Computed values

Q: What does PBEsol give for Pb2CdSnTe4 (space group R-3m, no. 166)?
A: The compression modulus is 48 GPa.

Task: estimate the PBEsol result for LaAu4Al3 (space group P4/mmm, no. 123).
Answer: compression modulus 106 GPa